Within DFT (PBE), KAs4O6I (P6/mmm, #191) (+1.5% biaxial strain in the (0001) plane) is found to have a hole effective mass (harmonic mean over directions) of 1.152 m0, a strain energy of 4.247 meV per atom and a mean in-plane normal stress in the tension-positive convention of 2.348 GPa.
Within PBE+D3(BJ), ZnCd3Se4 (I-42m, #121) (-2.4% uniaxial strain along [110]) is found to have a volume per atom of 23.4 Å^3/atom.
A sheet of Hf4S4Te3Se was studied in DFT-LDA, where its mean NN distance equals 2.596 angstrom, its vertical distance between the top and bottom atoms equals 3.224 angstrom, its lattice constant a equals 7.349 angstrom and its mean bond length between the Hf site and its 6 nearest neighbours equals 2.649 angstrom.
VTaC2 (R-3m) was studied in DFT (PBE), where its volume per atom equals 10.2 Å^3/atom.
Within DFT (PBEsol), fluorite-type PtGa2 is found to have a lattice constant a of 5.932 angstrom, a density ρ of 10.64 g/cm^3 and a mean NN distance of 2.569 angstrom. In experiments on it, a = 5.91 Å (C1 (fluorite or antifluorite type)).
LuYOsAu (F-43m, #216) was studied in DFT (PBEsol), where its density ρ equals 13.64 g/cm^3, its mean NN distance equals 2.953 angstrom, its lattice constant a equals 6.819 angstrom and its mean bond length between the Au site and its 8 nearest neighbours equals 2.953 angstrom.
Pb2HfNbO6 (Pmm2, #25) was studied in SevenNet-0 (machine-learned potential), where its formation energy per atom equals -2.26 eV/atom.
YIn4N5 (I4/mmm, #139) was studied in DFT (PBEsol), where its compression modulus equals 172 GPa.